crystal; symmetry; system; method; result
periclase (magnesium monoxide); -; lithium incorporated on the magnesium sublattice paired with nitrogen incorporated on the oxygen sublattice (Li_Mg–N_O), charge +3, spin 1/2, about Cs symmetry, nucleus: Mg with 5 O at 1.95 to 2.14 Å and 1 N at 2.34 Å, 2.34 Å from the atom with the most spin, mean of 2 alike; DFT-HSE06; "magnesium-25 quadrupole coupling constant eQV_zz/h 7.00 MHz; nuclear quadrupole coupling asymmetry η 0.28; N↑ − N↓ in the atom's Voronoi cell 0.005 electrons; s-projected spin magnetization within the atom's PAW sphere -0.001 electrons; d contribution to the site's PAW-sphere spin magnetisation 0.001 electrons"
BN; F-43m; Mg on B's site, charge 0, spin 1/2, about C3v symmetry, nucleus: Mg with 4 N at 1.82 to 1.87 Å, part of the defect, 1.87 Å from the atom with the most spin; PBEsol on HSE06 geometries; "magnesium-25 quadrupole coupling constant eQV_zz/h 11.6 MHz; N↑ − N↓ in the atom's Voronoi cell 0.021 electrons"